Computed values

When CuLaRhY (Amm2) is calculated with r²SCAN+rVV10, the calculated band gap is 0.0 eV.
We ran PET-OMAD-S (machine-learned potential) on Ge₃LaPt (I4mm) (remark: without LO-TO splitting) and found that its highest Γ-point phonon frequency is 246 1/cm.
When Au₄La (I4/mmm) is calculated with PBEsol, the basal-plane ρλ is 13.28 10⁻¹⁶ Ω m², the ρ0λ along c is 17.56 10⁻¹⁶ Ω m², the polycrystalline Poisson's ratio ν (Hill average) is 0.417, the polycrystalline longitudinal elastic wave velocity vl is 3.118 km/s, the transverse wave speed cT in a polycrystalline solid is 1.177 km/s and the ΘD (elastic) is 144.2 K.
When Rb2AuCl (Cmcm) (-2.4% uniaxial strain along [010]) is calculated with PBEsol, the average volume per atom is 35 Å³/atom.
When Nb₄W (C2/m) is calculated with HSE06, the average volume per atom is 17 Å³/atom.
We ran PET-MAD-S 1.6 (machine-learned potential) on Ge₃Si (P3m1) and found that its average volume per atom is 22 Å³/atom.
We ran r2SCAN on Al₃CuNi₄ (P4/mmm) and found that its lattice parameter a is 2.845 angstrom, its lattice constant c is 11.37 angstrom, its density is 6.844 g cm⁻³ and its mean nearest-neighbour distance is 2.454 angstrom.
When Mg₂SiO₄ (magnesium orthosilicate) (P3̄m1) (+3.6% strain along the [112̄0] axis, no transverse cell relaxation) is calculated with r2SCAN, the lowest optical phonon frequency at Γ (imaginary shown as negative) is 149.4 1/cm, the orientationally averaged electronic relative permittivity εr,∞ is 2.700 and the orientationally averaged refractive index in the long-wavelength limit is 1.643. As measured, unstrained Mg2SiO4 (forsterite) has a refractive index of 1.67 (at 589 nm, single value for birefringent crystal).
When BiSb3 (R-3m) is calculated with SevenNet-l3i5 (machine-learned potential) (remark: without LO-TO splitting), the highest Γ-point phonon frequency is 144 1/cm.
When SbTiY (P4/nmm) is calculated with PET-MAD-S 1.6 (machine-learned potential), the lowest optical phonon frequency at Γ (imaginary shown as negative) is 86.36 1/cm.
When PtW (Amm2) is calculated with MACE-MPA-0 (machine-learned potential), the lowest optical phonon frequency at Γ (imaginary shown as negative) is 77.04 1/cm.
We ran MACE-MPA-0 (machine-learned potential) on CaNbO₃ (Imma) and found that its G_Hill is 67.34 GPa, its E_Hill is 179.8 GPa, its highest Γ-point phonon frequency of the simulation cell is 614.3 1/cm, its polycrystalline Poisson's ratio ν (Hill average) is 0.335, its polycrystalline longitudinal elastic wave velocity vl is 7.581 km/s and its transverse wave speed cT in a polycrystalline solid is 3.776 km/s.